crystal; system; method; remark; result
interfacial Co in the Mo(110)/N-TaN(0001) coincidence interface (N-terminated TaN, WC structure type); most compressed Mo site, solute density 1/1.05 nm⁻², coincidence cell 15:14, twist 0.4°, ε(TaN) = 1.4%, -0.7%; r²SCAN; "not checked against measurements; an idealized interface, with no sites tried inside the TaN"; solute binding energy relative to a substitutional site in bulk Mo, negative if bound 0.36 eV
Ga at the Σ19 (116) symmetric tilt grain boundary about [1-10] in bcc Mo; ground-state interstitial site, Γ = 1/0.61 atoms/nm²; r²SCAN; this method missed its lab check; solute binding energy relative to a substitutional site in bulk Mo, negative if bound -0.12 eV
Cr segregant at the coincidence interface between Mo(110) and β-Si3N4(0001); most compressed Mo site, solute density 1/1.05 nm⁻², coincidence cell 15:2, twist 19.5°, ε(Si3N4) = 3.6%, 1.5%; r²SCAN; "not checked against measurements; an idealized interface, with no sites tried inside the Si3N4"; solute binding energy relative to a substitutional site in bulk Mo, negative if bound -0.41 eV
interfacial Ni in the Mo(110)/two-layer graphene coincidence supercell; a single solute atom per 1.12 nm², 16:22 in-plane cell ratio, misoriented by 6.2°, graphene strained -0.1%/-2.6%; r2SCAN+rVV10; "not checked against measurements; an idealized interface, with no sites tried inside the graphene"; minimum segregation energy over all sites, relative to a substitutional site in bulk Mo (negative if bound) -1.01 eV